First-principles data

hybrid DFT (HSE06) predicts that In2Ga2PNAs2 (space group Pm) (remark: doubtful: it includes the strain energy of another functional's geometry) has a ΔH_mix relative to InGaNAs (Pmn21) and InGaPAs (Pmn21) of 29.95 meV/atom.